Simulation summary

At the DFT (PBEsol) level, Li3AcAs2 (space group P-3m1) (remark: without LO-TO splitting) shows a highest optical phonon frequency at Γ of 399 1/cm.
According to DFT (PBEsol), Cu8Hg (space group I4/mmm, tetragonal) (remark: without LO-TO splitting) has a highest optical phonon frequency at Γ of 232 1/cm.